Computed values

With DFT-r2SCAN, we obtain for the (113) Bi8PdSr4 surface in Pmm2 a r2SCAN molecular adsorption energy of H2S of -0.53 eV.
With r2SCAN+rVV10, we obtain for Sr2CdIn3 in Cm a density of 6.04 g/cm³, an energy relative to competing phases of 5 meV per atom, a cohesion energy of 2.76 eV per atom and a N(EF) of 0.33 per eV per atom.